Calculated properties

Within HSE06+rVV10 on r2SCAN+rVV10 geometries, one Cu adatom on freestanding perfect h-BN monolayer with the in-plane lattice expanded by 4% biaxially (as adsorbed, periodic sheet model with 72 atoms) is found to have an ε_HOMO relative to E_vac on the atom's side of -4.15 eV and a LUMO energy relative to the vacuum level on the atom's side of -2.29 eV.
individual Ga atom on a substrate-free, vacancy-free h-BN single layer (as adsorbed, periodic sheet model with 72 atoms) was studied in HSE06+rVV10 on r2SCAN+rVV10 geometries, where its ε_HOMO relative to E_vac on the atom's side equals -3.23 eV and its LUMO energy relative to the vacuum level on the atom's side equals -2.16 eV.
Within r2SCAN+rVV10, one Ti atom on free-standing monolayer h-BN with a six-atom hole (one ring) whose 6 rim atoms each carry one H (as adsorbed, periodic sheet model with 72 atoms) is found to have an ε_HOMO relative to E_vac on the atom's side of -3.30 eV and a LUMO energy relative to the vacuum level on the atom's side of -2.09 eV.
Within r2SCAN+rVV10, Pd adatom on a free-standing 1H-MoSe2 monolayer containing a single top-layer Se vacancy (where the adatom comes to rest from above, 2D periodic sheet model with 80 atoms) is found to have an ε_HOMO relative to E_vac on the atom's side of -5.49 eV and a LUMO energy relative to the vacuum level on the atom's side of -4.16 eV.
Within r2SCAN+rVV10, Mo/1T-PtS2 monolayer with one upper-face S monovacancy (one Mo atom, no substrate) (where the adatom comes to rest from above, 2D periodic sheet model with 47 atoms) is found to have an ε_HOMO relative to E_vac on the atom's side of -6.06 eV and a LUMO energy relative to the vacuum level on the atom's side of -5.48 eV.
Within HSE06+rVV10 on r2SCAN+rVV10 geometries, Ru/1T-PtSe2 monolayer with one upper-face Se monovacancy (one Ru atom, no substrate) (where the adatom comes to rest from above, 2D periodic sheet model with 47 atoms) is found to have an ε_HOMO relative to E_vac on the atom's side of -6.01 eV and a LUMO energy relative to the vacuum level on the atom's side of -4.09 eV.
single Zr atom on freestanding monolayer 1H-MoS2 with one Mo and three adjacent S atoms removed from the upper face (where the adatom comes to rest from above, 2D periodic sheet model with 77 atoms) was studied in HSE06+rVV10 on r2SCAN+rVV10 geometries, where its ε_HOMO relative to E_vac on the atom's side equals -6.17 eV and its LUMO energy relative to the vacuum level on the atom's side equals -5.55 eV.
single In atom on freestanding 1H-MoSe2 monolayer with an Se divacancy formed by removing the top and bottom Se atoms of one column (as adsorbed, periodic sheet model with 79 atoms) was studied in HSE06+rVV10 on r2SCAN+rVV10 geometries, where its ε_HOMO relative to E_vac on the atom's side equals -5.26 eV and its LUMO energy relative to the vacuum level on the atom's side equals -4.15 eV.
single Au atom on free-standing ML 1H-WS2 with a pair of nearest-neighbour vacant S columns (as adsorbed, periodic sheet model with 77 atoms) was studied in r2SCAN+rVV10, where its ε_HOMO relative to E_vac on the atom's side equals -5.22 eV and its LUMO energy relative to the vacuum level on the atom's side equals -4.80 eV.
isolated Y atom on a suspended pristine InSe monolayer (as adsorbed, periodic sheet model with 64 atoms) was studied in HSE06+rVV10 on r2SCAN+rVV10 geometries, where its ε_HOMO relative to E_vac on the atom's side equals -4.68 eV and its LUMO energy relative to the vacuum level on the atom's side equals -3.95 eV.
Within r2SCAN+rVV10, single Ru atom on free-standing ML 1H-MoSe2 with a pair of nearest-neighbour vacant Se columns (as adsorbed, periodic sheet model with 77 atoms) is found to have an ε_HOMO relative to E_vac on the atom's side of -5.16 eV and a LUMO energy relative to the vacuum level on the atom's side of -4.71 eV.
Within HSE06+rVV10 on r2SCAN+rVV10 geometries, one Cu adatom on free-standing monolayer 1H-MoS2 with a 21.8° pentagon-heptagon tilt boundary containing S-S bonds (as adsorbed, periodic sheet model with 120 atoms) (remark: the cell has a second, opposite boundary) is found to have an ε_HOMO relative to E_vac on the atom's side of -5.80 eV and a LUMO energy relative to the vacuum level on the atom's side of -5.41 eV.